S at the asymmetric 104° grain boundary (2 -3 5)/(-1 0 -1) in MnP-type NiSi, lowest-energy configuration found, 3.16 solute atoms/nm² / DFT-r2SCAN (remark: not checked against measurements; the solute changed the boundary's structure; counted from an added atom in the bulk, though it's lower there on a host's site; a lower structure may exist) / segregation energy from an interstitial site in bulk NiSi (negative if bound) (mean per solute atom): -3.33 eV